Simulation summary

With PBEsol+SOC, we obtain for EuCu2Si2 (I4/mmm) (at 16 GPa) a near-Fermi-level density of states (DOS, window half-width ≈ 0.2 eV) of 1.143 states/eV per atom, a maximum atom-resolved spin moment of 6.292 Bohr magnetons and a maximum magnitude of the site-projected orbital moment of 0.559 Bohr magnetons. With DFT-PBEsol, we obtain for trigonal Bi2Hf3P2Zr (P3m1) an elastic constant C33 of 195.9 GPa, an elastic constant C44 of 110.5 GPa, a Poisson's ratio ν_H in the Hill approximation of 0.263, a speed of sound (longitudinal, polycrystalline) of 4.385 km/s, a speed of sound (shear waves, polycrystal) of 2.487 km/s and an elastic-constant Debye temperature T_D of 298.9 K. Calculations on orthorhombic Al2Li2S3Se (Fmm2) (P1 site ordering, fraction of unlike pairs = 67%) with BLYP (remark: doubtful: it includes the strain energy of another functional's geometry) yield a total energy with respect to the C2-ordered phase of 25.55 meV/atom. Calculations on tetragonal CO2 (P42/mnm) with CAM-B3LYP yield a calculated direct band gap of 11.81 eV.